Calculated properties

CuV (P4/mmm) by PET-OMat-S (machine-learned potential) (remark: without LO-TO splitting) -> highest Γ-point phonon frequency 264 1/cm
TiNbTa4C3 (P3m1) by HSE -> theoretical band gap 0.0 eV
C54 titanium disilicide, +2.4% uniaxial deformation along [100] by TM -> density of states N(E) averaged over approximately EF ± 0.2 eV 0.358 states/eV per atom, energy relative to the unstrained structure 7.614 meV/atom, applied uniaxial stress (σ > 0 for tension) 7.436 GPa
InCo (Pm-3m) by PBEsol+DMFT -> largest long-lived d-shell local moment in the paramagnetic state 0.389 μ_B, largest unscreened (instantaneous) d-shell local moment 1.420 μ_B, mass enhancement m*/m 1.876
Pt2HfGe2 (I4/mmm) by HSE -> theoretical band gap 0.0 eV
Ga2AlMo3Sb3 (Fmm2) by PBEsol+DMFT -> largest long-lived d-shell local moment in the paramagnetic state 0.080 μ_B, largest unscreened (instantaneous) d-shell local moment 1.726 μ_B, mass enhancement m*/m 1.085
Zn2Pb2MgSe5 (I-4m2) by HSE (remark: without LO-TO splitting) -> highest Γ-point phonon frequency 304 1/cm
molybdenum dinitride (P-6m2) by WC -> theoretical band gap 1.0 eV